Task: estimate the DFT-r2SCAN result for Y5Ta2O12 (C2/m).
Answer: formation energy -3.63 eV per atom

Task: estimate the DFT-r2SCAN result for the (011) surface of Ca3SnSi2O9 (P21/c).
Answer: γ$_{surf}$ 1.14 J/m^2

Q: What does DFT-r2SCAN give for the (001) surface of Zr$_5$Ge$_4$ (#92)?
A: The γ$_{surf}$ is 1.82 J/m^2.

Q: What does r2SCAN+U give for FeTi2O5 (C2/c)?
A: The maximum atomic magnetic moment μ$_{max}$ is 3.46 Bohr magnetons, the saturation magnetisation μ_0M_s is 0.00 T and the energy by which FM order is favored over the best competing order is -10 meV per magnetic atom.

Q: What does the study of a defect (r2SCAN, along one configuration coordinate) give for a Lu$_\text{Bi}$ center in Bi$_4$O$_4$Se$_3$ (#38)?
A: The full width at half height of the defect luminescence band at room temperature is 0.43 eV and the defect Huang-Rhys factor S is 44.4.

Task: estimate the DFT-r2SCAN result for Hf3Zn3C (Fd-3m) (remark: with most of the surface rearranged).
Answer: elongation of the equilibrium morphology 1, ECS flatness 1, area-averaged γ of the equilibrium crystal shape (ECS) 2.074 J/m^2, formation energy of a 5-nanometer particle -0.291 eV per atom and sphericity Ψ of the equilibrium particle shape 0.96

Task: estimate the r2SCAN+rVV10 result for a Va$_\text{Te}^{0}$ center in Ag$_3$Pr$_2$CsTe$_5$ (#63) (Te-rich).
Answer: defect formation enthalpy ΔH$_f$ 2.59 eV

Q: What does DFT-r2SCAN give for the (331) surface of Pd$_2$ScCa (#225)?
A: The γ$_{surf}$ is 0.99 J/m^2.